DFT results

At the r²SCAN molecular dynamics level, one impact of a neutral 25 eV He atom on pristine W(100) (incident along the normal, on a line that passes 0.53 Å from W at the top and 1.73 Å from W 1.5 Å below the top, slab at 0 K, depths below the host's highest atom, negative above it) (remark: one trajectory, not a mean) shows a distance from the projectile to its nearest atom (at 0.4 fs) of 3.51 Å, a distance from the projectile to its nearest atom (at 2.2 fs) of 2.87 Å, a distance from the projectile to its nearest atom (at 4.1 fs) of 2.24 Å, a distance from the projectile to its nearest atom (at 6 fs) of 1.61 Å, a distance from the projectile to its nearest atom (at 8.5 fs) of 1.04 Å and a distance from the projectile to its nearest atom (at 11.1 fs) of 1.55 Å. According to r²SCAN molecular dynamics, one impact of a neutral 14.3 eV Xe atom on pristine Pt(111) (incident at 45° from the normal, on a line that passes 1.53 Å from Pt at the top and 1.54 Å from Pt at the top, slab at 0 K, depths below the host's highest atom, negative above it) (remark: one trajectory, not a mean) has a distance from the projectile to its nearest atom (at 1.3 fs) of 4.45 Å, a distance from the projectile to its nearest atom (at 16.5 fs) of 4.02 Å, a distance from the projectile to its nearest atom (at 30.6 fs) of 3.69 Å, a distance from the projectile to its nearest atom (at 44.8 fs) of 3.29 Å, a distance from the projectile to its nearest atom (at 59 fs) of 2.73 Å and a distance from the projectile to its nearest atom (at 73.6 fs) of 2.25 Å. According to r²SCAN molecular dynamics, one impact of a neutral 25 eV Ar atom on fluorine-terminated silicon (100) in the 2×1 reconstruction (one F at each end of every dimer) (incident along the normal, aimed at a point 0.1 Å from the highest Si atom, on a line that passes 0.59 Å from F 1.5 Å above the top and 0.10 Å from Si at the top, slab at 0 K, depths below the host's highest atom, negative above it) (remark: one trajectory, not a mean) has a distance from the projectile to its nearest atom (at 42.2 fs) of 2.32 Å, a distance from the projectile to its nearest atom (at 61.6 fs) of 2.23 Å, a distance from the projectile to its nearest atom (at 103.5 fs) of 3.14 Å, a distance from the projectile to its nearest atom (at 146.3 fs) of 2.75 Å, a distance from the projectile to its nearest atom (at 215.3 fs) of 3.18 Å and a distance from the projectile to its nearest atom (at 247.4 fs) of 3.51 Å.